According to transition-state theory on rev-vdW-DF2//r2SCAN+rVV10 (no better than guessing on published processes), the initial uptake of dicarbonyl(cyclopentadienyl)cobalt with no inhibitor on bare TiN(100) versus amorphous SiO2 with 4.1 OH per nm² (precursor pressure of 10 Pa) (remark: this method missed its lab check on sticking probabilities; first steps on ideal surfaces, not a film's selectivity; one patch of a glass that a learned potential made; the slab has a lower form; this approach missed its lab check on selectivity; uptake on SiO2 may be too low; uptake on TiN(100) may be too high) has a log₁₀(r(TiN(100))/r(SiO2)), T = 150 °C of 18.4 and a log₁₀(r(TiN(100))/r(SiO2)), T = 250 °C of 15.8.